Computed values

* BaHfZn2 (P4/mmm): GGA-PBEsol near-Fermi-level density of states (DOS, window half-width ≈ 0.2 eV) 0.636 states/eV per atom, mean carrier speed at the Fermi energy 4.080 10⁵ m/s, Hill-averaged shear modulus GH 29.71 GPa, modulus of elasticity (Hill average) 75.99 GPa, second-order elastic constant C11 74.16 GPa, second-order elastic constant C12 42.49 GPa